First-principles data

Compound	Symmetry	System	Method	Remark	Result	measured
Cs3AgH4	Imm2	-	r²SCAN	-	formation energy per atom -0.17 eV/atom	-
cubic Pt7Pb intermetallic	Fm-3m	in the unit cell of Pt7Ge	PET-OMAD-S (machine-learned potential)	-	Voigt–Reuss–Hill shear modulus 68.69 GPa; Young's modulus E in the Hill approximation 192.5 GPa; c11 376.0 GPa; c12 300.5 GPa; c44 102.5 GPa; isotropic Poisson ratio (VRH) 0.402	-
orthorhombic potassium gold titanium selenide (K2Au2TiSe4)	C222	-	B3PW91	-	calculated E_gap 1.97 eV	-
CdHg3Mg4S2Se6	Cm	-1% uniaxial strain along [010]	GW (G₀W₀@r2SCAN)	-	calculated minimum vertical band gap 1.126 eV	-
orthorhombic PdSi	-	under 3 GPa	DFT-LDA	-	calculated E_gap 0.00 eV	PdSi (B31, Pnma) at ambient pressure: band gap = 0 eV (a metal, no gap)
UTl3	Pm-3m	-	GGA-PBEsol	-	N(E) within ~0.4 eV of E_F 1.622 states/eV per atom; largest on-site spin moment 2.548 Bohr magnetons	ordered moment = 1.6 μB (AuCu3 type, for U, 4.2 K, neutron diffraction)
tetragonal palladium tin telluride (Pd5SnTe2)	I4/mmm	(001)-plane biaxial strain: -2%	r2SCAN+D3(BJ)	-	N(E) within ~0.2 eV of E_F 0.298 states/eV per atom; strain energy 7.479 meV per atom; average in-plane stress (tensile positive) -3.392 GPa	-
monoclinic calcium mercury arsenide (Ca3Hg2As4)	C2/m	in the unit cell of Ca3Zn2As4	SOGGA	-	N(E) within ~0.2 eV of E_F 0.157 states/eV per atom	-
InMgSb	R3m	-	r²SCAN	-	cell length a 4.446 Å; lattice parameter c 29.09 Å; density ρ 5.220 g/cm^3; mean nearest-neighbour distance 2.970 Å; distance from antimony to the closest atom in its first coordination shell 2.931 Å; maximum first-shell bond length around antimony 3.185 Å	-
orthorhombic Ba6Zn2HgIn3 intermetallic	Immm	-	GGA-PBEsol	-	formation energy per atom -0.36 eV/atom	-
orthorhombic Mn4Pt2CuAu intermetallic	C222	-	GGA-PBEsol	-	calculated E_gap 0.00 eV	-
tetragonal ordered Ge0.5Sn0.5PbC	I-4m2	-	PET-OMat-S (machine-learned potential)	-	volume 22.6 Å³ per atom	-
cubic LiCu4In intermetallic	F-43m	-	r2SCAN-L	-	N(E) within ~0.2 eV of E_F 0.433 states/eV per atom	-
tetragonal cesium silver cadmium telluride (CsAgCdTe2)	I-4m2	-	BLYP	-	calculated minimum vertical band gap 0.803 eV	-
rhombohedral IrCo2CuGa4 intermetallic	R-3m	-	HSE12s	doubtful: a missing or small moment may come from starting with too little spin, or none	volume 12.5 Å³ per atom	-
orthorhombic ordered Mg0.5Zn0.5Se	Aem2	-	MS2	-	m_e* 0.17 mₑ	-
trigonal ordered ZrSnS3.5Se0.5	P3m1	-	HISS	-	calculated E_gap 1.68 eV	-
tetragonal RhCo3Ag3Cu intermetallic	P-4m2	(110)-plane biaxial strain: -1.5%	SevenNet-l3i5 (machine-learned potential)	-	volume 14.0 Å³ per atom	-
monoclinic PbGe2Br6	C2/m	-	SevenNet-l3i5 (machine-learned potential)	-	bulk elastic modulus 2 GPa	-
tetragonal ordered Mg0.5Cd0.5Y3Al2	P4/mmm	-	AM05	-	N(E) within ~0.4 eV of E_F 0.581 states/eV per atom	-
tetragonal Ir8Ni intermetallic	I4/mmm	under 5 GPa	GGA-PBEsol	-	volume 13.6 Å³ per atom	-
orthorhombic calcium lead bismuth oxide (Ca4PbBi2O2)	Pmm2	-	HLE17	-	hole conductivity effective mass (directional harmonic mean) 0.210 mₑ	-
1T-HfTe2	P-3m1	+0.8% uniaxial strain along [11-20]	r2SCAN+D3(BJ)	-	N(E) within ~0.2 eV of E_F 0.152 states/eV per atom; mean magnitude of the group velocity on the Fermi surface 3.520 10⁵ m/s; strain energy 0.423 meV per atom; σ_uniaxial (tensile > 0) 0.595 GPa	-
cubic TaVW2 intermetallic	Fm-3m	-	PET-MAD-S 1.6 (machine-learned potential)	-	frequency of the lowest Γ-point optical mode (negative values denote imaginary frequencies) 141.6 1/cm	-
B2 ZnO	-	-	r2SCAN+SOC	-	N(E) within ~0.2 eV of E_F 0.141 states/eV per atom	-
β′-TiNi2Al	-	-	DFT-LDA	-	volume 12.0 Å³ per atom	-
cubic potassium tantalum chloride (K2TaCl6)	Fm-3m	(110)-plane biaxial strain: +0.5%	SevenNet-l3i5 (machine-learned potential)	-	strain energy 0.083 meV per atom; average in-plane stress (tensile positive) 0.091 GPa	-
tetragonal zinc titanium telluride (Zn2TiTe4)	I-42m	-	r²SCAN	-	formation energy per atom -0.52 eV/atom	-
tetragonal Zr2NiGa intermetallic	P4/mmm	-	SG4	-	volume 17.0 Å³ per atom	-
monoclinic gold zinc indium selenide (AuZnInSe3)	Cm	-	WC	doubtful: it includes the strain energy of another functional's geometry	formation energy per atom -0.38 eV/atom	-
trigonal InAl5As3Bi3	P3m1	-	DFT-LDA	-	volume 27.3 Å³ per atom	-
monoclinic ordered In0.5Ga0.5S0.75Te0.25	Pm	-	GGA-PBEsol	-	Voigt–Reuss–Hill shear modulus 23.69 GPa; Young's modulus E in the Hill approximation 58.44 GPa; isotropic Poisson ratio (VRH) 0.233; polycrystalline longitudinal elastic wave velocity v_l 3.596 km s⁻¹; polycrystalline transverse sound velocity 2.121 km s⁻¹	-